{"formula": "In2Au2Y", "sg": "I4/mmm", "xc": "PET-OMat-S (machine-learned potential)", "remark": "doubtful: the cell is unstable against strain in DFT", "bulk modulus [GPa]": 84}
{"formula": "Al2CaO4", "sg": "P2_1/m", "case": "+1.6% biaxial strain in the (001) plane", "xc": "hybrid DFT (HSE06)", "calculated band gap [eV]": 6.90}